DFT results

Q: What does DFT-LDA give for a (100)-oriented surface of monoclinic indium(III) oxide (In₂O₃) (No. 12) (film thickness 19.3 Å)?
A: The ionization potential (IP) is 6.75 eV.
Measurements on In2O3 (Ia-3) find an ionisation energy of 8.15 eV.

Task: estimate the DFT (PBE) result for a neutral In vacancy in Sc2InAlO6 (R3) (40-atom cell, from the pure elements).
Answer: ΔEf 7.06 eV

Q: What does RPBE give for the (100) surface of SnSiO4 (P-421m) (6.8 Å film) (remark: doubtful: it includes the strain energy of another functional's geometry)?
A: The specific surface energy is 0.63 J/m^2.

Task: estimate the HSE06@PBE result for a neutral S vacancy (site 5 of 6) in W3MoS6Se2 (Cm) (36-atom cell).
Answer: calculated maximum bandgap in the neighbourhood of the Fermi energy 0.928 eV and calculated electronic gap between occupied and empty levels 0.928 eV

Task: estimate the DFT (PBEsol) result for the (111) surface of Fe (Fm-3m) (11.8 Å film) (remark: doubtful).
Answer: E_vac − EF 5.29 eV
Experimentally, Fe (Im-3m) has a work function of 4.3 eV (single crystal, (111) face).

Task: estimate the DFT-LDA result for orthorhombic GaAl₇ (No. 65).
Answer: D(E) averaged from about 0.4 eV below to about 0.4 eV above EF 0.393 states/eV per atom

Q: What does DFT (PBEsol) give for orthorhombic Nb₂WVO₈ (No. 35) (remark: not the ground state)?
A: The V/N is 11.1 A^3/atom.

Task: estimate the MACE-MPA-0 (machine-learned potential) result for a two-dimensional crystal of rhombohedral LaZrBr₂ (No. 160) (number of layers: 1) (remark: doubtful: it includes the strain energy of another functional's geometry).
Answer: ΔEf -1.08 eV/atom